Calculated properties

hexagonal arsenic(III) telluride (As₂Te₃) (P6₃cm, #185)
functional: r2SCAN+rVV10
calculated density: 5.54 g/cm^3
formation energy with respect to competing phases: 49 meV per atom
cohesive energy per atom: 2.69 eV atom⁻¹
measured: As2Te3 (C2/m): cohesive energy = 2.64 eV per atom (heats of formation); As2Te3 (monoclinic, C2/m): density = 6.25 g/cm³